Computed values

HSE06 hybrid DFT predicts that a Cu substitutional on Si (Cu_Si) in 4H-silicon carbide (4H polytype, charge -1, spin 1, on the hexagonal site of Si, about C3v symmetry, nucleus: C with 3 Si at 1.82 Å and 1 Cu at 2.00 Å, 2.0 Å from the atom with the most spin) (remark: not fully relaxed) has an A(¹³C) principal value (smallest in magnitude) of -2.86 MHz, a ¹³C hyperfine principal value A_2 (intermediate in magnitude) of -2.86 MHz, a largest-magnitude principal value of the ¹³C hyperfine tensor of -4.02 MHz and a core-polarization correction to the ¹³C Fermi-contact hyperfine coupling of -1.72 MHz.